First-principles data

Within r2SCAN, Mo4FeB3 in I4/mcm is found to have a net spin moment of 0.00 Bohr magnetons per atom. Within r²SCAN+U, VPdO3 in P-1, triclinic (remark: the magnetic order is undecided) is found to have a net spin moment of 0.20 Bohr magnetons per atom.